Simulation summary

When PuLiCl₅ (C2/c, monoclinic) is calculated with HSE06, the theoretical energy gap is 2.63 eV. We ran HSE06 on CeLi₂N₂ (P-3m1, trigonal) and found that its theoretical energy gap is 2.71 eV. When thortveitite-type calcium pyroarsenate (C2/m, monoclinic) is calculated with HSE06, the theoretical energy gap is 5.71 eV. When RhBiS₂ (R-3m, rhombohedral) is calculated with HSE06, the theoretical energy gap is 0.00 eV. When BiLuO₄ (P2/c, monoclinic) is calculated with GW (G₀W₀@r²SCAN), the theoretical energy gap is 2.05 eV. We ran r²SCAN on BeW₂B (Amm2, orthorhombic) and found that its theoretical energy gap is 0.00 eV. When NiMn3O8 (R-3m) is calculated with r²SCAN+U, the theoretical energy gap is 1.68 eV. We ran HSE06 on BiLaO₂S (P3m1, trigonal) and found that its theoretical energy gap is 3.49 eV. We ran r²SCAN on YScRhCu (F-43m) and found that its theoretical energy gap is 0.00 eV. We ran r²SCAN+rVV10 on Sn₃InSe₄ (P4/mmm, tetragonal) and found that its theoretical energy gap is 0.00 eV. When Pt₃Rb₂Se₄ (Fmmm, orthorhombic) is calculated with r²SCAN+rVV10, the theoretical energy gap is 1.16 eV. When VCa₂O₃ (Immm, orthorhombic) is calculated with HSE06, the theoretical energy gap is 3.60 eV.